Computed values

AlGeTe (R-3m), neutral Te vacancy, Te-rich / r2SCAN+rVV10 / formation enthalpy: 3.17 eV
ZnTeO4 (P2/c) / r2SCAN meta-GGA / bulk modulus B: 148 GPa
LiBiS<sub>2</sub>(10-14) surface (No. 166) / r2SCAN+rVV10 / ionization potential (IP): 4.99 eV
HfVGa (No. 139) / r2SCAN+rVV10 / mass density: 9.90 g/cm^3 / ΔE vs. competing phases: 18 meV per atom / crystal binding energy relative to isolated atoms: 5.32 eV atom⁻¹ / N(E<sub>F</sub>): 0.72 per eV per atom